* ordered Rb0.5Na0.5FeO2 (I-4, tetragonal): r²SCAN crystallographic density Dx 3.88 g/cm3, decomposition energy (negative if stable) 62 meV per atom, cohesive energy 4.54 eV per atom